[HSE06 hybrid DFT] SrZnO2 in Pnma, (100) surface, 11.6 Å film (remark: doubtful: the cells may differ in a second way, such as a distortion that only some of them made, so their differences needn't come from the stated change): surface energy = 1.14 J m⁻²
[r2SCAN+SOC] (101) CaGeTa surface in P4/nmm, tetragonal, 14.3 Å film (remark: doubtful: it includes the strain energy of another functional's geometry): surface energy = 1.73 J m⁻²
[r2SCAN meta-GGA] (100) lithium oxide surface in P4_2/mnm, tetragonal, 10.7 Å film: surface energy = 0.94 J m⁻²
[HSE06 hybrid DFT] Mg3Hf2TiN6 in C2/m, (100) surface, 13.2 Å film: surface energy = 1.15 J m⁻²
[r2SCAN meta-GGA] (010) Cd3Mg2STe4 surface in Cm, monoclinic, 4.5 Å film: surface energy = 0.29 J m⁻²
[r2SCAN meta-GGA] Hf5Pd3 in P4/mmm, (110) surface, 9.1 Å film: surface energy = 1.84 J m⁻²
[r2SCAN meta-GGA] (001) B19 IrW surface, 19.2 Å film: surface energy = 2.65 J m⁻²
[PET-OMat-S (machine-learned potential)] YNiIn in P-62m, (10-10) surface, 12.7 Å film: surface energy = 1.22 J m⁻²
[GGA-PBEsol] CaPt3P in I4mm, (100) surface, 6.0 Å film: surface energy = 1.38 J m⁻²
[GGA-PBEsol] (010) CoFePt2 surface in Cm, monoclinic, 4.0 Å film: surface energy = 2.42 J m⁻²
[r2SCAN+rVV10] (100) BCCuY surface in P4/nmm, tetragonal, 5.3 Å film (remark: doubtful: it includes the strain energy of another functional's geometry): surface energy = 2.30 J m⁻²
[WC] (001) GaS8V4 surface in F-43m, cubic, 14.3 Å film (remark: doubtful: it includes the strain energy of another functional's geometry): surface energy = 0.41 J m⁻²